Simulation summary

Formula	Case	Functional	Remark	Result
isolated neutral Sc–Cr diatomic system	spin treatment: unrestricted, state: lowest found	scalar-relativistic r2SCAN	-	N↑ − N↓ at 0.5 Å separation 1; N↑ − N↓ at 0.6 Å separation 1; N↑ − N↓ at 0.7 Å separation 1; N↑ − N↓ at 0.8 Å separation 1; N↑ − N↓ at 0.9 Å separation 1; N↑ − N↓ at 1 Å separation 1
isolated neutral Ir–Pt diatomic system	spin treatment: unrestricted, state: lowest found	scalar-relativistic Hartree-Fock	unlike r2SCAN's	N↑ − N↓ at 0.7 Å separation 3; N↑ − N↓ at 1.2 Å separation 3; N↑ − N↓ at 1.3 Å separation 3; N↑ − N↓ at 1.4 Å separation 3; N↑ − N↓ at 1.5 Å separation 3; N↑ − N↓ at 2 Å separation 5
an isolated pair of neutral Na and Sc atoms	lowest electronic state found, spin-unrestricted	scalar-relativistic LDA	unlike r2SCAN's	N↑ − N↓ at 0.125 Å separation 0.00; N↑ − N↓ at 0.15 Å separation 0.00; N↑ − N↓ at 1 Å separation 2; N↑ − N↓ at 1.1 Å separation 2; N↑ − N↓ at 1.2 Å separation 2
isolated neutral Rh–Hf diatomic system	spin treatment: unrestricted, state: lowest found	scalar-relativistic LDA	unlike r2SCAN's	N↑ − N↓ at 0.8 Å separation 1
isolated neutral Zr–Rh diatomic system	spin treatment: unrestricted, state: lowest found	scalar-relativistic MP2	unlike r2SCAN's	N↑ − N↓ at 0.45 Å separation 1; N↑ − N↓ at 0.5 Å separation 1
isolated neutral P–Re diatomic system	spin treatment: unrestricted, state: lowest found	scalar-relativistic Hartree-Fock	unlike r2SCAN's	N↑ − N↓ at 1.8 Å separation 2; N↑ − N↓ at 2 Å separation 4
isolated neutral He–Cs diatomic system	spin treatment: unrestricted, state: lowest found	scalar-relativistic r2SCAN	spin-contaminated, so the true ground state's may differ	N↑ − N↓ at 0.1 Å separation 1; N↑ − N↓ at 0.125 Å separation 1
isolated neutral O–Hg diatomic system	spin treatment: unrestricted, state: lowest found	scalar-relativistic r2SCAN	-	N↑ − N↓ at 1.1 Å separation 0.00; N↑ − N↓ at 1.2 Å separation 0.00; N↑ − N↓ at 1.3 Å separation 0.00; N↑ − N↓ at 1.4 Å separation 0.00; N↑ − N↓ at 1.5 Å separation 0.00; N↑ − N↓ at 1.6 Å separation 0.00
isolated neutral C–W diatomic system	spin treatment: unrestricted, state: lowest found	scalar-relativistic PBE0	unlike r2SCAN's	N↑ − N↓ at 0.6 Å separation 0.00
isolated neutral Sr–Zr diatomic system	spin treatment: unrestricted, state: lowest found	scalar-relativistic r2SCAN	-	N↑ − N↓ at 0.3 Å separation 0.00; N↑ − N↓ at 0.35 Å separation 0.00; N↑ − N↓ at 0.4 Å separation 0.00; N↑ − N↓ at 0.45 Å separation 0.00; N↑ − N↓ at 0.5 Å separation 2; N↑ − N↓ at 0.6 Å separation 2
isolated neutral C–Sc diatomic system	spin treatment: unrestricted, state: lowest found	scalar-relativistic r2SCAN	spin-contaminated, so the true ground state's may differ	N↑ − N↓ at 0.15 Å separation 1
isolated neutral Rh–Au diatomic system	spin treatment: unrestricted, state: lowest found	scalar-relativistic MP2	unlike r2SCAN's	N↑ − N↓ at 1.5 Å separation 0.00; N↑ − N↓ at 1.6 Å separation 0.00
isolated neutral Ge–Rb diatomic system	spin treatment: unrestricted, state: lowest found	scalar-relativistic r2SCAN	-	N↑ − N↓ at 0.7 Å separation 3; N↑ − N↓ at 0.8 Å separation 1; N↑ − N↓ at 0.9 Å separation 1; N↑ − N↓ at 1 Å separation 1; N↑ − N↓ at 1.1 Å separation 1; N↑ − N↓ at 1.2 Å separation 1
an isolated pair of neutral Ar and W atoms	lowest electronic state found, spin-unrestricted	scalar-relativistic CCSD(T)	unlike r2SCAN's	N↑ − N↓ at 1.2 Å separation 0.00; N↑ − N↓ at 2.2 Å separation 4
an isolated pair of neutral F and W atoms	lowest electronic state found, spin-unrestricted	scalar-relativistic PBE0	unlike r2SCAN's	N↑ − N↓ at 1.6 Å separation 3
an isolated pair of neutral Be and Os atoms	lowest electronic state found, spin-unrestricted	scalar-relativistic MP2	unlike r2SCAN's	N↑ − N↓ at 1 Å separation 0.00